Ga on Si's site near the interface of amorphous SiO2 on amorphous InGaZnO4 (model 2) (1.6 Å into the amorphous SiO2 from interface 1, at a site bonded to 4 O) was studied in r2SCAN (remark: one site in one model; shallow levels aren't counted), where its q for E_VBM ≤ E_F ≤ E_CBM in a-InGaZnO₄ equals -1 e. Within r2SCAN, W_Ga with added H near the a-Al₂O₃/a-InGaZnO₄ interface (2.6 Å into the amorphous InGaZnO4 from interface 2) (remark: one site in one model; shallow levels aren't counted; includes a wider rearrangement of the stack; its depth differs with its charge) is found to have a q for E_VBM ≤ E_F ≤ E_CBM in a-InGaZnO₄ of 4 e.